{"formula": "ZrNbSnSb", "sg": "P21", "case": "(021) surface", "xc": "RPBE", "adsorption energy of H by RPBE [eV]": -0.70}
{"formula": "(111) ErNiC2 surface", "sg": "Amm2, orthorhombic", "xc": "PET-MAD", "transition-state energy for splitting N2 by a learned potential, which relaxed the structures [eV]": 1.26, "adsorption energy of whole N2 by a learned potential, which relaxed the structures [eV]": -1.08, "energy of N2's fragments side by side by a learned potential, which relaxed the structures [eV]": 0.10}
{"formula": "BN", "sg": "P3112", "xc": "r2SCAN+D4", "magnetic moment [μB/atom]": 0.00}
{"formula": "PbSi2O6", "sg": "P42/mnm, tetragonal", "xc": "HSE06 hybrid DFT", "calculated least direct gap [eV]": 3.19}